r2SCAN predicts that ordered HgSe0.4Te0.6 (R3m) (uniaxial ε_[1-100] = +1.5%, ε_⊥ = 0) has a lowest optical phonon at the zone centre (negative if imaginary) of 15.72 cm⁻¹.
MACE-MPA-0 (machine-learned potential) gives Ba3Lu2O7 (I4/mmm) (-1% biaxial strain in the (110) plane) a lowest optical phonon at the zone centre (negative if imaginary) of 41.48 cm⁻¹.
r2SCAN predicts that ordered Hg0.25Mg0.75S0.75Se0.25 (R3m) has a lowest optical phonon at the zone centre (negative if imaginary) of 27.30 cm⁻¹.
MACE-MPA-0 (machine-learned potential) gives W3S8O (Cmmm) (at 8 GPa) a lowest optical phonon at the zone centre (negative if imaginary) of -361.8 cm⁻¹.
PET-OMat-S (machine-learned potential) gives YSbV2O8 (I-4m2) a lowest optical phonon at the zone centre (negative if imaginary) of -86.86 cm⁻¹.
r2SCAN predicts that ordered Ba0.25Sr0.75CdIn (Pm) has a lowest optical phonon at the zone centre (negative if imaginary) of 47.17 cm⁻¹.
r2SCAN predicts that NaMoCl6 (R-3) (uniaxially strained by +1% along [0001]) has a lowest optical phonon at the zone centre (negative if imaginary) of -369.7 cm⁻¹.
PET-OMAD-S (machine-learned potential) predicts that InGa5As6 (P31m) has a lowest optical phonon at the zone centre (negative if imaginary) of 51.60 cm⁻¹, a mean lattice thermal conductivity at 300 K of 16.06 W/(m K), a lattice thermal conductivity across the c axis at 300 K of 15.77 W/(m K), a lattice thermal conductivity along the c axis at 300 K of 16.65 W/(m K) and a mean lattice thermal conductivity at 300 K with a single isotope of each element of 16.17 W/(m K).